Calculated properties

HSE06 (partly with r2SCAN force constants) + T-matrix run on GaInO4Zn (R3m), Ta_In defect, ordered approximant, net defect charge +2 e (remark: not checked against measurements; the defect's scattering is probably a little low; a weak resonance can come from the cell's size; the real, disordered material conducts heat much less well) finished: resonant phonon-scattering frequency = 1.9 THz